Computed values

wolframite-type gallium orthoniobate was studied in optPBE-vdW, where its effective mass of electrons equals 1.10 m_0. tetragonal YCuOSe [P4/nmm] was studied in HSE06, where its effective mass of electrons equals 0.26 m_0. rhombohedral ordered Ge0.3Si0.7 [R3m] was studied in r2SCAN-L, where its effective mass of electrons equals 0.27 m_0. CdN6 [C2] was studied in PBEsol, where its effective mass of electrons equals 0.87 m_0. tetragonal MgCdGe2P4 [I-4] was studied in r2SCAN+SOC (remark: doubtful), where its effective mass of electrons equals 0.39 m_0. rhombohedral RbKO [R-3m] was studied in AM05, where its effective mass of electrons equals 0.39 m_0. Within r2SCAN, Al4P2AsSb [Pmm2] is found to have an effective mass of electrons of 0.28 m_0. Within rev-vdW-DF2, rhombohedral BaB2HfO6 [R-3] is found to have an effective mass of electrons of 1.22 m_0. trigonal LiHf2N3 [P-3m1] was studied in LDA, where its effective mass of electrons equals 0.60 m_0. half-Heusler ZrCoAs was studied in HSE06 (remark: doubtful), where its effective mass of electrons equals 1.74 m_0. monoclinic Ag2CdGeSe3Te [Cm] was studied in HSE06, where its effective mass of electrons equals 0.09 m_0. orthorhombic HgZn3SeTe3 [Pmm2] was studied in PBEsol, where its effective mass of electrons equals 0.05 m_0. rhombohedral TlAg2InCl6 [R-3] was studied in EV93, where its effective mass of electrons equals 0.68 m_0. Within rMS-RPBEl, Mg3HgO4 [Imm2] is found to have an effective mass of electrons of 0.26 m_0. Within mBJ, rhombohedral aluminium monoxycarbide [R-3m] is found to have an effective mass of electrons of 0.34 m_0. monoclinic Sc5YN6 [P2/m] was studied in r2SCAN (remark: doubtful), where its effective mass of electrons equals 0.23 m_0. orthorhombic Rb2CuBi [Cmcm] was studied in r2SCAN, where its effective mass of electrons equals 0.21 m_0. Within r2SCAN, tetragonal CdZn2SeTe2 [I-4m2] is found to have an effective mass of electrons of 0.10 m_0. orthorhombic Hg3PbS3Te [Pmn21] was studied in LDA, where its effective mass of electrons equals 0.32 m_0. Within mTASK, CdIn2S2Se2 [C2] is found to have an effective mass of electrons of 0.27 m_0. Within PBEsol, InAl4N5 [R-3m] is found to have an effective mass of electrons of 0.48 m_0. Within HSE12s, BeZn4SSe4 [R3m] is found to have an effective mass of electrons of 0.18 m_0. tetragonal KMgBN2 [I-4m2] was studied in PBEsol, where its effective mass of electrons equals 0.46 m_0. Within PBEsol, rhombohedral Na2ScO6Cl [R-3] (remark: doubtful: two programs disagree under PBEsol) is found to have an effective mass of electrons of 0.93 m_0. triclinic ordered Hf0.75Zr0.25O2 [P1] was studied in r2SCAN+D3(BJ)-ATM, where its effective mass of electrons equals 1.95 m_0. Within r2SCAN+rVV10, tetragonal K2NaAsBr2Cl4 [I4/mmm] is found to have an effective mass of electrons of 0.52 m_0. Within r2SCAN, monoclinic Sr2Ca2Cd2As2SbP [Cm] is found to have an effective mass of electrons of 0.15 m_0. Within r2SCAN+D3(BJ), Cs2NaLiTeSe [I212121] is found to have an effective mass of electrons of 0.27 m_0. Within r2SCAN+rVV10, Ge4S7O [P1] is found to have an effective mass of electrons of 0.84 m_0. monoclinic InGaAlAs3 [Cm] was studied in mBEEF, where its effective mass of electrons equals 0.07 m_0. Within r2SCAN, monoclinic Cs2PbZn2O4 [C2/m] is found to have an effective mass of electrons of 0.92 m_0. Cd5ZnSe4Te2 [Cm] was studied in PBEsol, where its effective mass of electrons equals 0.06 m_0.